Relaxed structures from a DFT study of Co on C's site at the 90° Shockley partial in C (Fd-3m)

They can include metastable forms and reference structures, such as a clean host or a free molecule. Learned potentials proposed many of the starting structures, and made any amorphous part.

The defect in the dipole's cell (C575Co, charge -2, net moment 1 μB), relaxed in r2SCAN:
576
Lattice="12.3639 -12.4029 0.0097 13.8274 12.4029 -0.0127 0 0 10.0687" pbc="T T T"
C 12.923 -10.568 0.02
C 14.335 -10.038 0.021
C 9.913 -8.518 0.013
C 14.275 -8.496 0.016
C 11.362 -7.991 0.014
C 15.697 -7.967 0.012
C 6.921 -6.463 0.009
C 11.339 -6.439 0.013
C 15.681 -6.445 0.011
C 8.395 -5.924 0.004
C 12.795 -5.927 0.014
C 17.117 -5.943 0.003
C 12.814 -4.382 0.015
C 17.125 -4.437 0.009
C 18.562 -3.969 0.015
C 14.275 -3.879 0.015
C 5.4 -3.85 0.005
C 9.895 -3.841 0.01
C 18.565 -2.49 0.013
C 22.797 -2.384 0.007
C 9.958 -2.287 0.014
C 14.341 -2.337 0.017
C 2.357 -1.815 0.019
C 11.475 -1.789 0.015
C 15.8 -1.847 0.018
C 15.929 -0.295 0.023
C 24.056 -0.273 -0.001
C 2.195 -0.247 0.037
C 11.628 -0.243 0.025
C 22.567 0.219 0.009
C 0.708 0.265 0.022
C 13.113 0.259 0.017
C 17.685 1.706 0.016
C 13.256 1.805 0.015
C 22.361 1.781 0.007
C 4.834 1.892 0.011
C 8.999 1.931 0.022
C 19.297 2.198 0.009
C 14.75 2.308 0.015
C 23.804 2.334 0.002
C 10.432 2.379 0.011
C 19.273 3.803 -0.006
C 10.487 3.905 0.007
C 14.822 3.855 0.01
C 11.934 4.398 0.007
C 16.309 4.356 0.01
C 20.763 4.353 0
C 11.953 5.932 0.004
C 16.321 5.916 0.006
C 7.635 5.951 -0.005
C 13.399 6.443 0.003
C 17.791 6.438 0.003
C 9.073 6.451 0.006
C 9.06 7.97 0.007
C 13.378 7.986 0.001
C 17.767 8.006 0
C 10.484 8.488 -0.001
C 14.818 8.506 0.001
C 14.752 10.054 0.002
C 11.835 10.56 -0.004
C 17.403 0.15 0.052
C 4.981 0.316 0.05
C 8.776 0.448 0.179
C 7.274 0.459 0.847
C 6.947 1.945 1.142
C 7.661 -3.814 1.237
C 7.673 -2.233 1.208
C 5.481 4.457 1.234
C 10.75 -10.58 1.272
C 12.174 -10.049 1.276
C 12.108 -8.504 1.274
C 16.424 -8.472 1.265
C 9.157 -8.009 1.271
C 13.542 -7.984 1.274
C 9.135 -6.442 1.267
C 13.521 -6.444 1.273
C 17.838 -6.442 1.257
C 19.282 -5.954 1.265
C 6.181 -5.941 1.269
C 10.604 -5.92 1.272
C 14.962 -5.933 1.271
C 19.277 -4.454 1.271
C 10.618 -4.363 1.272
C 14.979 -4.404 1.273
C 6.169 -4.349 1.261
C 12.099 -3.86 1.275
C 16.422 -3.914 1.272
C 20.688 -3.909 1.274
C 16.474 -2.389 1.276
C 20.658 -2.352 1.275
C 3.128 -2.322 1.278
C 12.166 -2.314 1.278
C 17.909 -1.926 1.28
C 22.069 -1.865 1.262
C 4.588 -1.762 1.286
C 13.651 -1.812 1.278
C 9.262 -1.739 1.255
C 18.029 -0.4 1.285
C 13.78 -0.264 1.282
C 21.901 -0.336 1.253
C 4.436 -0.2 1.347
C 9.516 -0.189 1.318
Co 19.911 -0.073 1.319
C 15.259 0.232 1.279
C 2.893 0.292 1.308
C 10.972 0.283 1.292
C 24.74 0.253 1.258
C 11.103 1.833 1.275
C 15.445 1.777 1.274
C 20.036 1.753 1.274
C 2.713 1.854 1.273
C 12.568 2.33 1.273
C 16.989 2.262 1.274
C 21.555 2.272 1.262
C 4.101 2.402 1.263
C 8.328 2.477 1.251
C 17.04 3.823 1.268
C 21.519 3.842 1.26
C 12.638 3.873 1.267
C 8.347 3.963 1.258
C 18.539 4.323 1.267
C 9.784 4.432 1.261
C 14.106 4.378 1.267
C 9.795 5.946 1.261
C 14.126 5.924 1.263
C 18.537 5.915 1.261
C 11.232 6.449 1.259
C 15.587 6.438 1.262
C 11.214 7.979 1.256
C 15.564 7.993 1.26
C 12.641 8.501 1.256
C 17.02 8.526 1.26
C 12.579 10.043 1.253
C 13.996 10.571 1.256
C 13.853 12.142 1.258
C 7.371 -0.158 2.321
C 6.206 2.47 2.439
C 12.928 -10.567 2.535
C 14.337 -10.035 2.538
C 9.915 -8.518 2.53
C 14.277 -8.495 2.533
C 11.364 -7.99 2.531
C 15.699 -7.971 2.529
C 6.921 -6.464 2.528
C 11.34 -6.439 2.531
C 15.683 -6.446 2.529
C 8.393 -5.92 2.523
C 12.796 -5.926 2.532
C 17.119 -5.943 2.523
C 12.815 -4.382 2.533
C 17.127 -4.435 2.53
C 8.395 -4.338 2.515
C 18.566 -3.965 2.532
C 14.276 -3.879 2.533
C 5.432 -3.82 2.525
C 9.89 -3.834 2.531
C 18.57 -2.483 2.547
C 22.805 -2.388 2.514
C 9.941 -2.277 2.538
C 14.343 -2.337 2.536
C 5.389 -2.221 2.518
C 2.35 -1.817 2.531
C 11.467 -1.786 2.542
C 15.803 -1.846 2.535
C 7.02 -1.698 2.455
C 15.932 -0.294 2.536
C 24.07 -0.274 2.512
C 2.19 -0.246 2.542
C 17.41 0.153 2.514
C 22.574 0.218 2.482
C 0.714 0.266 2.526
C 13.108 0.26 2.549
C 17.688 1.706 2.535
C 13.256 1.806 2.535
C 22.364 1.781 2.509
C 4.809 1.941 2.529
C 8.967 1.88 2.521
C 19.303 2.191 2.543
C 14.75 2.309 2.531
C 23.808 2.334 2.516
C 10.418 2.356 2.528
C 19.276 3.801 2.542
C 10.478 3.894 2.521
C 14.822 3.856 2.526
C 6.203 3.966 2.475
C 11.931 4.392 2.523
C 16.311 4.358 2.523
C 20.765 4.352 2.522
C 7.633 4.457 2.509
C 11.951 5.927 2.518
C 16.324 5.92 2.52
C 7.636 5.957 2.516
C 13.399 6.44 2.519
C 17.799 6.445 2.518
C 9.074 6.454 2.514
C 9.063 7.973 2.516
C 13.378 7.983 2.515
C 17.778 8.023 2.515
C 10.489 8.486 2.512
C 14.817 8.504 2.516
C 14.75 10.052 2.515
C 11.842 10.558 2.507
C 11.617 -0.242 2.559
C 8.823 0.319 2.559
C 19.937 -1.916 2.651
C 5.03 0.445 2.702
C 19.609 -0.475 3.099
C 6.521 0.454 3.38
C 18.13 -0.455 3.677
C 21.977 -0.313 3.741
C 6.85 1.933 3.674
C 10.754 -10.584 3.789
C 12.177 -10.05 3.793
C 12.109 -8.504 3.791
C 16.423 -8.466 3.792
C 9.163 -8.005 3.789
C 13.543 -7.983 3.792
C 9.138 -6.441 3.785
C 13.522 -6.443 3.791
C 17.842 -6.441 3.777
C 6.18 -5.94 3.785
C 10.606 -5.92 3.788
C 14.965 -5.931 3.789
C 19.284 -5.949 3.786
C 6.169 -4.351 3.781
C 10.619 -4.364 3.789
C 14.983 -4.401 3.791
C 19.289 -4.449 3.792
C 20.725 -3.957 3.798
C 12.101 -3.86 3.791
C 16.427 -3.91 3.79
C 7.656 -3.814 3.773
C 20.717 -2.458 3.82
C 16.477 -2.387 3.797
C 3.118 -2.331 3.783
C 12.172 -2.315 3.795
C 7.665 -2.229 3.756
C 17.904 -1.94 3.787
C 22.094 -1.89 3.768
C 4.556 -1.763 3.782
C 13.659 -1.81 3.795
C 9.223 -1.739 3.816
C 13.797 -0.263 3.801
C 4.288 -0.193 3.844
C 15.281 0.236 3.793
C 24.763 0.249 3.769
C 2.843 0.286 3.811
C 10.924 0.29 3.828
C 20.149 1.72 3.839
C 11.095 1.833 3.795
C 15.449 1.781 3.788
C 2.709 1.858 3.79
C 12.568 2.328 3.79
C 16.98 2.272 3.779
C 21.599 2.295 3.788
C 4.101 2.418 3.79
C 8.292 2.396 3.761
C 17.035 3.831 3.781
C 8.33 3.925 3.767
C 12.638 3.872 3.784
C 21.532 3.851 3.78
C 18.532 4.343 3.783
C 9.776 4.412 3.774
C 14.107 4.376 3.783
C 5.484 4.454 3.755
C 9.792 5.933 3.772
C 14.126 5.923 3.779
C 18.533 5.923 3.779
C 11.234 6.438 3.773
C 15.587 6.436 3.778
C 11.219 7.965 3.768
C 15.563 7.99 3.775
C 12.646 8.494 3.771
C 17.015 8.521 3.774
C 12.589 10.038 3.767
C 14.005 10.569 3.772
C 13.871 12.141 3.772
C 9.369 -0.193 3.865
C 20.529 0.164 3.988
C 6.428 -0.178 4.835
C 9.915 -8.522 5.049
C 15.701 -7.962 5.048
C 6.921 -6.463 5.046
C 11.34 -6.439 5.048
C 15.687 -6.436 5.047
C 8.394 -5.925 5.04
C 12.797 -5.925 5.049
C 17.128 -5.93 5.04
C 17.144 -4.412 5.046
C 8.399 -4.348 5.031
C 5.4 -3.848 5.04
C 9.895 -3.841 5.045
C 22.83 -2.42 5.025
C 5.341 -2.293 5.031
C 9.958 -2.287 5.049
C 15.821 -1.836 5.05
C 6.795 -1.724 4.966
C 15.991 -0.29 5.031
C 24.1 -0.285 5.022
C 17.524 0.182 5.002
C 22.656 0.187 4.989
C 17.699 1.731 5.019
C 22.382 1.761 5.039
C 4.834 1.891 5.045
C 19.271 2.234 5.042
C 14.756 2.308 5.048
C 23.816 2.33 5.041
C 6.208 2.45 4.971
C 10.432 2.379 5.045
C 19.27 3.815 5.038
C 10.487 3.904 5.039
C 14.823 3.854 5.044
C 6.198 3.955 5.003
C 7.632 4.444 5.024
C 11.935 4.397 5.04
C 16.31 4.355 5.042
C 20.761 4.351 5.036
C 7.638 5.946 5.029
C 11.955 5.929 5.036
C 16.321 5.916 5.039
C 9.082 6.431 5.033
C 13.401 6.441 5.036
C 17.79 6.441 5.037
C 9.079 7.933 5.036
C 13.381 7.983 5.033
C 17.766 8.008 5.033
C 10.503 8.462 5.023
C 14.82 8.505 5.035
C 14.755 10.052 5.035
C 11.858 10.544 5.023
C 12.929 -10.567 5.056
C 14.338 -10.037 5.056
C 14.279 -8.493 5.051
C 11.364 -7.991 5.05
C 12.817 -4.379 5.05
C 14.282 -3.874 5.05
C 18.592 -3.928 5.052
C 18.632 -2.402 5.06
C 14.351 -2.33 5.054
C 20.086 -1.946 5.108
C 2.359 -1.815 5.053
C 11.476 -1.789 5.051
C 2.199 -0.247 5.074
C 11.631 -0.243 5.064
C 0.716 0.264 5.059
C 4.981 0.316 5.085
C 13.122 0.259 5.056
C 13.261 1.805 5.051
C 8.999 1.931 5.056
C 8.776 0.448 5.213
C 20.433 -0.453 5.351
C 7.274 0.458 5.881
C 21.919 -0.45 6.138
C 7.673 -2.232 6.242
C 6.947 1.944 6.177
C 10.756 -10.585 6.308
C 12.179 -10.051 6.311
C 12.11 -8.504 6.308
C 16.425 -8.471 6.299
C 9.151 -8.025 6.304
C 13.545 -7.981 6.308
C 9.13 -6.449 6.301
C 13.525 -6.439 6.307
C 17.841 -6.441 6.291
C 19.282 -5.957 6.298
C 6.18 -5.938 6.303
C 10.602 -5.925 6.306
C 14.97 -5.925 6.305
C 19.289 -4.457 6.305
C 10.617 -4.364 6.307
C 14.991 -4.39 6.306
C 6.169 -4.347 6.295
C 20.729 -3.992 6.312
C 12.101 -3.86 6.309
C 16.443 -3.892 6.305
C 7.661 -3.813 6.271
C 20.735 -2.516 6.322
C 16.506 -2.353 6.307
C 3.127 -2.322 6.313
C 12.17 -2.312 6.312
C 17.961 -1.874 6.31
C 22.124 -1.95 6.282
C 4.588 -1.762 6.321
C 13.661 -1.808 6.312
C 9.262 -1.739 6.29
C 13.809 -0.264 6.315
C 18.124 -0.322 6.297
C 15.324 0.238 6.311
C 19.583 0.158 6.35
C 24.748 0.246 6.292
C 2.893 0.292 6.345
C 10.973 0.284 6.326
C 19.916 1.702 6.321
C 11.104 1.834 6.309
C 15.464 1.779 6.307
C 2.714 1.854 6.308
C 21.547 2.214 6.294
C 12.571 2.33 6.308
C 16.994 2.264 6.306
C 4.101 2.402 6.298
C 8.328 2.476 6.286
C 17.04 3.828 6.302
C 21.499 3.817 6.292
C 12.639 3.873 6.302
C 8.348 3.96 6.293
C 18.534 4.341 6.301
C 9.787 4.425 6.296
C 14.107 4.377 6.301
C 5.481 4.457 6.268
C 9.801 5.933 6.295
C 14.126 5.924 6.298
C 18.534 5.924 6.295
C 11.237 6.442 6.295
C 15.587 6.438 6.297
C 11.223 7.968 6.292
C 15.564 7.993 6.295
C 12.647 8.494 6.292
C 17.019 8.526 6.295
C 12.589 10.035 6.288
C 14.001 10.567 6.293
C 13.857 12.139 6.296
C 4.436 -0.2 6.382
C 9.516 -0.188 6.352
C 7.371 -0.158 7.356
C 8.395 -4.338 7.549
C 7.019 -1.698 7.489
C 20.071 -0.493 7.519
C 24.045 -0.287 7.531
C 22.537 0.195 7.507
C 22.355 1.76 7.535
C 23.805 2.323 7.545
C 6.206 2.469 7.473
C 6.202 3.964 7.508
C 7.633 4.453 7.543
C 11.847 10.55 7.546
C 12.927 -10.568 7.571
C 14.337 -10.036 7.573
C 9.91 -8.526 7.562
C 14.277 -8.495 7.567
C 11.361 -7.994 7.564
C 15.701 -7.969 7.562
C 6.92 -6.463 7.56
C 11.339 -6.441 7.564
C 15.686 -6.442 7.562
C 8.392 -5.922 7.556
C 12.797 -5.926 7.565
C 17.123 -5.937 7.554
C 12.817 -4.38 7.565
C 17.136 -4.423 7.56
C 14.282 -3.874 7.565
C 18.575 -3.945 7.561
C 5.431 -3.819 7.56
C 9.889 -3.835 7.565
C 18.603 -2.438 7.567
C 22.82 -2.401 7.559
C 9.942 -2.277 7.571
C 14.353 -2.33 7.566
C 5.388 -2.221 7.553
C 20.032 -1.963 7.557
C 2.349 -1.817 7.567
C 11.468 -1.785 7.574
C 15.823 -1.836 7.569
C 15.994 -0.29 7.588
C 2.188 -0.247 7.579
C 11.622 -0.242 7.589
C 17.525 0.183 7.614
C 0.71 0.264 7.565
C 8.823 0.319 7.593
C 13.119 0.26 7.577
C 17.697 1.731 7.596
C 13.261 1.805 7.567
C 4.809 1.94 7.564
C 8.967 1.88 7.555
C 19.266 2.242 7.582
C 14.757 2.308 7.565
C 10.418 2.356 7.564
C 19.268 3.817 7.567
C 10.479 3.894 7.558
C 14.824 3.855 7.56
C 11.932 4.391 7.559
C 16.311 4.357 7.56
C 20.76 4.35 7.553
C 11.952 5.927 7.556
C 16.324 5.921 7.556
C 7.638 5.95 7.55
C 9.083 6.433 7.556
C 13.399 6.439 7.556
C 17.797 6.448 7.554
C 9.077 7.932 7.558
C 13.378 7.983 7.553
C 17.777 8.025 7.551
C 10.496 8.471 7.555
C 14.816 8.504 7.553
C 14.749 10.051 7.552
C 5.03 0.444 7.736
C 6.521 0.453 8.415
C 20.479 0.169 8.707
C 6.85 1.933 8.708
C 10.741 -10.586 8.822
C 12.171 -10.053 8.826
C 12.106 -8.506 8.825
C 16.422 -8.467 8.826
C 9.16 -8.007 8.82
C 13.541 -7.985 8.825
C 9.137 -6.442 8.817
C 13.521 -6.444 8.823
C 17.84 -6.444 8.809
C 19.281 -5.953 8.815
C 6.179 -5.94 8.819
C 10.605 -5.921 8.821
C 14.963 -5.933 8.821
C 19.282 -4.455 8.82
C 6.169 -4.351 8.815
C 10.619 -4.364 8.821
C 14.981 -4.403 8.823
C 20.718 -3.962 8.818
C 12.101 -3.86 8.823
C 16.423 -3.913 8.821
C 7.657 -3.814 8.807
C 20.7 -2.467 8.808
C 16.472 -2.389 8.825
C 3.118 -2.331 8.819
C 12.172 -2.315 8.826
C 7.665 -2.229 8.79
C 17.897 -1.949 8.842
C 22.074 -1.882 8.815
C 4.556 -1.763 8.817
C 13.659 -1.81 8.825
C 9.223 -1.739 8.849
C 13.799 -0.263 8.827
C 21.933 -0.312 8.809
C 15.284 0.236 8.829
C 2.842 0.285 8.846
C 24.726 0.25 8.807
C 20.131 1.723 8.795
C 11.095 1.833 8.828
C 15.449 1.781 8.827
C 2.708 1.857 8.825
C 12.568 2.328 8.823
C 16.978 2.271 8.835
C 21.587 2.293 8.805
C 4.1 2.417 8.824
C 8.292 2.396 8.796
C 17.035 3.832 8.823
C 21.527 3.849 8.808
C 8.33 3.925 8.803
C 12.638 3.872 8.819
C 18.531 4.346 8.819
C 9.776 4.412 8.815
C 14.107 4.376 8.818
C 5.483 4.452 8.787
C 9.791 5.933 8.816
C 14.126 5.923 8.815
C 18.532 5.924 8.812
C 11.232 6.441 8.815
C 15.587 6.436 8.814
C 11.215 7.971 8.813
C 15.562 7.99 8.811
C 12.642 8.498 8.811
C 17.015 8.521 8.81
C 12.581 10.043 8.809
C 13.998 10.57 8.811
C 13.854 12.14 8.808
C 4.287 -0.193 8.879
C 9.369 -0.193 8.898
C 10.924 0.29 8.86
C 18.122 -0.462 8.967
C 19.603 -0.48 9.635
C 6.429 -0.178 9.869
C 19.935 -1.929 9.993
C 6.795 -1.724 10.001
C 6.208 2.45 10.005
C 6.198 3.956 10.037
C 8.4 -4.348 10.065
C 5.341 -2.293 10.065
C 7.631 4.447 10.058
